Compound  Space group  Theory  Result
As₄MgMn₆  P6̄m2, hexagonal  r2SCAN  average Bader volume per Mg atom 6.7 Å3; average Bader volume per Mn atom 12.9 Å3; average Bader volume per As atom 24.2 Å3
CaCl₆Sr₂  P4₂/mnm, tetragonal  r2SCAN+rVV10  average Bader volume per Sr atom 19.0 Å3; average Bader volume per Ca atom 13.3 Å3; average Bader volume per Cl atom 37.7 Å3
Cr₃Si₄Zr₂  P2₁/c, monoclinic  r2SCAN  average Bader volume per Zr atom 13.7 Å3; average Bader volume per Cr atom 11.4 Å3; average Bader volume per Si atom 17.2 Å3
MnSc₈Zn₂  C2/m, monoclinic  r2SCAN  average Bader volume per Sc atom 15.4 Å3; average Bader volume per Mn atom 41.9 Å3; average Bader volume per Zn atom 35.2 Å3
BCSc  P6₃/mmc, hexagonal  r2SCAN  average Bader volume per Sc atom 9.5 Å3; average Bader volume per B atom 5.1 Å3; average Bader volume per C atom 12.2 Å3
Co₆FeNi₂Y₃  R3̄m, rhombohedral  r2SCAN  average Bader volume per Y atom 14.4 Å3; average Bader volume per Fe atom 15.1 Å3; average Bader volume per Co atom 14.9 Å3; average Bader volume per Ni atom 13.8 Å3
CdCeNa₂Se₄  P2/m, monoclinic  r2SCAN+rVV10  average Bader volume per Na atom 9.5 Å3; average Bader volume per Ce atom 19.3 Å3; average Bader volume per Cd atom 18.2 Å3; average Bader volume per Se atom 35.9 Å3
As₂Na₃SbSr₃  P6̄2m, hexagonal  r2SCAN+rVV10  average Bader volume per Na atom 9.9 Å3; average Bader volume per Sr atom 22.2 Å3; average Bader volume per Sb atom 59.8 Å3; average Bader volume per As atom 48.4 Å3
Ga₄IrRh₃Sr₂  P4̄m2, tetragonal  r2SCAN  average Bader volume per Sr atom 17.6 Å3; average Bader volume per Rh atom 22.9 Å3; average Bader volume per Ir atom 23.7 Å3; average Bader volume per Ga atom 15.6 Å3
AtCa₃Cl₅  Cmmm, orthorhombic  r2SCAN+rVV10  average Bader volume per Ca atom 13.7 Å3; average Bader volume per At atom 53.6 Å3; average Bader volume per Cl atom 35.5 Å3
Pd₂Sr₅Zn₅  C2/m, monoclinic  r2SCAN  average Bader volume per Sr atom 21.9 Å3; average Bader volume per Pd atom 30.1 Å3; average Bader volume per Zn atom 32.0 Å3
Br₉CaMn₂Rb₃  P3̄m1, trigonal  r2SCAN+U+rVV10  average Bader volume per Rb atom 30.8 Å3; average Bader volume per Ca atom 13.0 Å3; average Bader volume per Mn atom 11.9 Å3; average Bader volume per Br atom 38.8 Å3
N₆Rb₂Re₂Th  C2/m, monoclinic  r2SCAN  average Bader volume per Rb atom 26.3 Å3; average Bader volume per Th atom 19.5 Å3; average Bader volume per Re atom 16.3 Å3; average Bader volume per N atom 19.3 Å3
C14H14O2S  Pc  r2SCAN+rVV10  average Bader volume per C atom 10.6 Å3; average Bader volume per H atom 6.3 Å3; average Bader volume per O atom 18.9 Å3; average Bader volume per S atom 6.8 Å3
IrPd₂Te₆  P3̄1m, trigonal  r2SCAN+rVV10  average Bader volume per Pd atom 18.4 Å3; average Bader volume per Ir atom 20.1 Å3; average Bader volume per Te atom 27.2 Å3
C₁₂H₂₅NO₅  P1, triclinic  r2SCAN+rVV10  average Bader volume per C atom 7.6 Å3; average Bader volume per H atom 5.7 Å3; average Bader volume per O atom 16.7 Å3; average Bader volume per N atom 11.9 Å3
HfKRhS₃  P2₁/m, monoclinic  r2SCAN  average Bader volume per K atom 20.6 Å3; average Bader volume per Rh atom 17.3 Å3; average Bader volume per Hf atom 12.2 Å3; average Bader volume per S atom 27.5 Å3
CH5N5O  Fdd2  r2SCAN+rVV10  average Bader volume per C atom 4.6 Å3; average Bader volume per H atom 2.5 Å3; average Bader volume per O atom 17.9 Å3; average Bader volume per N atom 13.6 Å3
C₁₄H₂₈Li₄O₂₀  P1̄, triclinic  r2SCAN+rVV10  average Bader volume per Li atom 3.2 Å3; average Bader volume per H atom 2.4 Å3; average Bader volume per C atom 8.3 Å3; average Bader volume per O atom 18.3 Å3
half-Heusler BiGdNi  -  r2SCAN  average Bader volume per Gd atom 18.4 Å3; average Bader volume per Ni atom 17.6 Å3; average Bader volume per Bi atom 32.4 Å3
Ta3Mo2Au  P4/mmm  r2SCAN  average Bader volume per Ta atom 15.2 Å3; average Bader volume per Mo atom 17.6 Å3; average Bader volume per Au atom 21.3 Å3
AlRu₃Zr₂  P4/mmm, tetragonal  r2SCAN  average Bader volume per Zr atom 12.6 Å3; average Bader volume per Ru atom 21.3 Å3; average Bader volume per Al atom 7.0 Å3
C₁₃H₁₉NO₃  P1̄, triclinic  r2SCAN+rVV10  average Bader volume per C atom 8.7 Å3; average Bader volume per H atom 5.7 Å3; average Bader volume per O atom 15.7 Å3; average Bader volume per N atom 12.8 Å3
Ga₂Si₂Sr  P3̄m1, trigonal  r2SCAN  average Bader volume per Sr atom 19.6 Å3; average Bader volume per Ga atom 19.1 Å3; average Bader volume per Si atom 27.2 Å3